First-principles data

Compound & Symmetry & Method & Remark & E$_{mix}$ (ref. MgSc and NiSc, both Pm$\bar{3}$m) [meV/atom] \\
\hline
Sc$_2$NiMg & P4/mmm & r2SCAN & doubtful: the cell and its end members may not have kept one structure & 137.8 \\